DFT results

monoclinic ZrO<sub>2</sub> in P2<sub>1</sub>/c, complex of a substitutional lanthanum impurity at the zirconium site and a vacant oxygen site, lowest-energy configuration for each charge state / DFT-HSE06 (remark: not checked against measurements) / formation energy change ΔE<sub>form</sub> at the VBM for defect charge -1 and a -1.5% hydrostatic change in cell volume 174 meV / formation energy change ΔE<sub>form</sub> at the VBM for defect charge -1 and a +1.5% hydrostatic change in cell volume -172 meV / E<sub>form</sub>(ε<sub>biax</sub> = -2%) − E<sub>form</sub>(ε<sub>biax</sub> = 0), (001) plane, q = -1, E<sub>F</sub> = E<sub>V</sub> 398 meV / E<sub>form</sub>(ε<sub>biax</sub> = +2%) − E<sub>form</sub>(ε<sub>biax</sub> = 0), (001) plane, q = -1, E<sub>F</sub> = E<sub>V</sub> -380 meV / ΔE^f (q = -1, E<sub>F</sub> = E<sub>v</sub>, σ ∥ [100], ε = -1%) 72 meV / ΔE^f (q = -1, E<sub>F</sub> = E<sub>v</sub>, σ ∥ [100], ε = +1%) -80 meV
4H-SiC in P6<sub>3</sub>mc, complex of a substitutional phosphorus impurity at the silicon site and a substitutional titanium impurity at the silicon site, lowest-energy configuration for each charge state / DFT-HSE06 (remark: not checked against measurements) / formation energy change ΔE<sub>form</sub> of the defect in charge state 0 for a -1.5% hydrostatic change in cell volume 98 meV / formation energy change ΔE<sub>form</sub> of the defect in charge state 0 for a +1.5% hydrostatic change in cell volume -96 meV / change in defect formation energy at -2% biaxial strain in the (001) plane for charge state 0 335 meV / change in defect formation energy at +2% biaxial strain in the (001) plane for charge state 0 -359 meV / change in defect formation energy at -1% strain under uniaxial stress along [100] for charge state 0, most favorable orientation 43 meV / change in defect formation energy at +1% strain under uniaxial stress along [100] for charge state 0, most favorable orientation -106 meV
cubic diamond (C), complex of a substitutional germanium atom and interstitial carbon, lowest-energy configuration for each charge state / DFT-HSE06 / formation energy change ΔE<sub>form</sub> at the VBM for defect charge +1 and a -1.5% hydrostatic change in cell volume 934 meV / formation energy change ΔE<sub>form</sub> at the VBM for defect charge +1 and a +1.5% hydrostatic change in cell volume -910 meV / change in defect formation energy at -2% biaxial strain in the (001) plane, most favorable orientation, charge state +1, Fermi level at the VBM 1684 meV / change in defect formation energy at +2% biaxial strain in the (001) plane, most favorable orientation, charge state +1, Fermi level at the VBM -2324 meV / strain-induced shift in formation energy for the lowest-energy defect orientation, uniaxial stress along [110], -1% strain, q = +1, E<sub>F</sub> = E<sub>VBM</sub> 379 meV / strain-induced shift in formation energy for the lowest-energy defect orientation, uniaxial stress along [110], +1% strain, q = +1, E<sub>F</sub> = E<sub>VBM</sub> -607 meV
wurtzite AlN in P6<sub>3</sub>mc, complex of a substitutional silicon impurity at the aluminum site and a substitutional zirconium impurity at the aluminum site, lowest-energy configuration for each charge state / DFT-HSE06 (remark: the pair may not be bound; not checked against measurements) / formation energy change ΔE<sub>form</sub> at the VBM for defect charge +2 and a -1.5% hydrostatic change in cell volume 108 meV / formation energy change ΔE<sub>form</sub> at the VBM for defect charge +2 and a +1.5% hydrostatic change in cell volume -103 meV / E<sub>form</sub>(ε<sub>biax</sub> = -2%) − E<sub>form</sub>(ε<sub>biax</sub> = 0), (001) plane, q = +2, E<sub>F</sub> = E<sub>V</sub> -14 meV / E<sub>form</sub>(ε<sub>biax</sub> = +2%) − E<sub>form</sub>(ε<sub>biax</sub> = 0), (001) plane, q = +2, E<sub>F</sub> = E<sub>V</sub> 21 meV / strain-induced shift in formation energy for the lowest-energy defect orientation, uniaxial stress along [100], -1% strain, q = +2, E<sub>F</sub> = E<sub>VBM</sub> -22 meV / strain-induced shift in formation energy for the lowest-energy defect orientation, uniaxial stress along [100], +1% strain, q = +2, E<sub>F</sub> = E<sub>VBM</sub> -11 meV
sapphire (Al<sub>2</sub>O<sub>3</sub>), complex of a substitutional zirconium impurity at the aluminum site and a hydrogen interstitial, lowest-energy configuration for each charge state / DFT-HSE06 (remark: the pair may not be bound; not checked against measurements) / formation energy change ΔE<sub>form</sub> at the VBM for defect charge +2 and a -1.5% hydrostatic change in cell volume 403 meV / formation energy change ΔE<sub>form</sub> at the VBM for defect charge +2 and a +1.5% hydrostatic change in cell volume -399 meV / E<sub>form</sub>(ε<sub>biax</sub> = -2%) − E<sub>form</sub>(ε<sub>biax</sub> = 0), (001) plane, q = +2, E<sub>F</sub> = E<sub>V</sub> 743 meV / E<sub>form</sub>(ε<sub>biax</sub> = +2%) − E<sub>form</sub>(ε<sub>biax</sub> = 0), (001) plane, q = +2, E<sub>F</sub> = E<sub>V</sub> -315 meV / strain-induced shift in formation energy for the lowest-energy defect orientation, uniaxial stress along [100], -1% strain, q = +2, E<sub>F</sub> = E<sub>VBM</sub> 82 meV / strain-induced shift in formation energy for the lowest-energy defect orientation, uniaxial stress along [100], +1% strain, q = +2, E<sub>F</sub> = E<sub>VBM</sub> -80 meV
bixbyite In<sub>2</sub>O<sub>3</sub>, complex of a substitutional zinc impurity at the indium site and a hydrogen interstitial, lowest-energy configuration for each charge state / DFT-HSE06 (remark: the supercell may bias an open shell's anisotropy; not checked against measurements) / formation energy change ΔE<sub>form</sub> at the VBM for defect charge +1 and a -1.5% hydrostatic change in cell volume 7 meV / formation energy change ΔE<sub>form</sub> at the VBM for defect charge +1 and a +1.5% hydrostatic change in cell volume -13 meV / change in defect formation energy at -2% biaxial strain in the (001) plane, most favorable orientation, charge state +1, Fermi level at the VBM -112 meV / change in defect formation energy at +2% biaxial strain in the (001) plane, most favorable orientation, charge state +1, Fermi level at the VBM -60 meV / strain-induced shift in formation energy for the lowest-energy defect orientation, uniaxial stress along [110], -1% strain, q = +1, E<sub>F</sub> = E<sub>VBM</sub> -31 meV / strain-induced shift in formation energy for the lowest-energy defect orientation, uniaxial stress along [110], +1% strain, q = +1, E<sub>F</sub> = E<sub>VBM</sub> -17 meV
wurtzite GaN in P6<sub>3</sub>mc, complex of a substitutional lithium impurity at the gallium site and a substitutional tin impurity at the gallium site, lowest-energy configuration for each charge state / DFT-HSE06 (remark: not checked against measurements) / formation energy change ΔE<sub>form</sub> of the defect in charge state 0 for a -1.5% hydrostatic change in cell volume 145 meV / formation energy change ΔE<sub>form</sub> of the defect in charge state 0 for a +1.5% hydrostatic change in cell volume -150 meV / change in defect formation energy at -2% biaxial strain in the (001) plane for charge state 0 287 meV / change in defect formation energy at +2% biaxial strain in the (001) plane for charge state 0 -367 meV / change in defect formation energy at -1% strain under uniaxial stress along [100] for charge state 0, most favorable orientation 40 meV / change in defect formation energy at +1% strain under uniaxial stress along [100] for charge state 0, most favorable orientation -76 meV
HfZrO4 in Pc, Y on Zr's site next to Y on Zr's site, an ordered alloy, in its lowest form at each charge / DFT-HSE06 (remark: the pair may not be bound; not checked against measurements) / formation energy change ΔE<sub>form</sub> at the VBM for defect charge -2 and a -1.5% hydrostatic change in cell volume 294 meV / formation energy change ΔE<sub>form</sub> at the VBM for defect charge -2 and a +1.5% hydrostatic change in cell volume -276 meV / E<sub>form</sub>(ε<sub>biax</sub> = -2%) − E<sub>form</sub>(ε<sub>biax</sub> = 0), (001) plane, q = -2, E<sub>F</sub> = E<sub>V</sub> 466 meV / E<sub>form</sub>(ε<sub>biax</sub> = +2%) − E<sub>form</sub>(ε<sub>biax</sub> = 0), (001) plane, q = -2, E<sub>F</sub> = E<sub>V</sub> -402 meV / ΔE^f (q = -2, E<sub>F</sub> = E<sub>v</sub>, σ ∥ [100], ε = -1%) 17 meV / ΔE^f (q = -2, E<sub>F</sub> = E<sub>v</sub>, σ ∥ [100], ε = +1%) -14 meV
β-Ga2O3 in C2/m, N on O's site next to Sn on Ga's site, in its lowest form at each charge / DFT-HSE06 (remark: the pair may not be bound; not checked against measurements) / formation energy change ΔE<sub>form</sub> at the VBM for defect charge +2 and a -1.5% hydrostatic change in cell volume 169 meV / formation energy change ΔE<sub>form</sub> at the VBM for defect charge +2 and a +1.5% hydrostatic change in cell volume -165 meV / E<sub>form</sub>(ε<sub>biax</sub> = -2%) − E<sub>form</sub>(ε<sub>biax</sub> = 0), (001) plane, q = +2, E<sub>F</sub> = E<sub>V</sub> 643 meV / E<sub>form</sub>(ε<sub>biax</sub> = +2%) − E<sub>form</sub>(ε<sub>biax</sub> = 0), (001) plane, q = +2, E<sub>F</sub> = E<sub>V</sub> -416 meV / ΔE^f (q = +2, E<sub>F</sub> = E<sub>v</sub>, σ ∥ [100], ε = -1%) 132 meV / ΔE^f (q = +2, E<sub>F</sub> = E<sub>v</sub>, σ ∥ [100], ε = +1%) -124 meV
C-type Y<sub>2</sub>O<sub>3</sub>, complex of a substitutional nitrogen impurity at the oxygen site and a substitutional nitrogen impurity at the oxygen site, lowest-energy configuration for each charge state / DFT-HSE06 (remark: the supercell may bias an open shell's anisotropy; not checked against measurements) / formation energy change ΔE<sub>form</sub> at the VBM for defect charge +2 and a -1.5% hydrostatic change in cell volume 94 meV / formation energy change ΔE<sub>form</sub> at the VBM for defect charge +2 and a +1.5% hydrostatic change in cell volume -97 meV / change in defect formation energy at -2% biaxial strain in the (001) plane, most favorable orientation, charge state +2, Fermi level at the VBM -41 meV / change in defect formation energy at +2% biaxial strain in the (001) plane, most favorable orientation, charge state +2, Fermi level at the VBM -163 meV / strain-induced shift in formation energy for the lowest-energy defect orientation, uniaxial stress along [110], -1% strain, q = +2, E<sub>F</sub> = E<sub>VBM</sub> -43 meV / strain-induced shift in formation energy for the lowest-energy defect orientation, uniaxial stress along [110], +1% strain, q = +2, E<sub>F</sub> = E<sub>VBM</sub> -40 meV
tetragonal GeO<sub>2</sub>, complex of a substitutional arsenic impurity at the germanium site and a substitutional gallium impurity at the germanium site, lowest-energy configuration for each charge state / DFT-HSE06 (remark: not checked against measurements) / formation energy change ΔE<sub>form</sub> of the defect in charge state 0 for a -1.5% hydrostatic change in cell volume 33 meV / formation energy change ΔE<sub>form</sub> of the defect in charge state 0 for a +1.5% hydrostatic change in cell volume -35 meV / change in defect formation energy at -2% biaxial strain in the (001) plane for charge state 0 50 meV / change in defect formation energy at +2% biaxial strain in the (001) plane for charge state 0 -61 meV / ΔE^f (q = 0, σ ∥ [100], ε = -1%) 7 meV / ΔE^f (q = 0, σ ∥ [100], ε = +1%) -8 meV
alpha-quartz SiO<sub>2</sub> in P3<sub>2</sub>21, complex of a substitutional hafnium impurity at the silicon site and a fluorine interstitial, lowest-energy configuration for each charge state / DFT-HSE06 (remark: not checked against measurements) / formation energy change ΔE<sub>form</sub> at the VBM for defect charge -1 and a -1.5% hydrostatic change in cell volume 148 meV / E<sub>form</sub>(ε<sub>biax</sub> = -2%) − E<sub>form</sub>(ε<sub>biax</sub> = 0), (001) plane, q = -1, E<sub>F</sub> = E<sub>V</sub> 470 meV / strain-induced shift in formation energy for the lowest-energy defect orientation, uniaxial stress along [100], -1% strain, q = -1, E<sub>F</sub> = E<sub>VBM</sub> 72 meV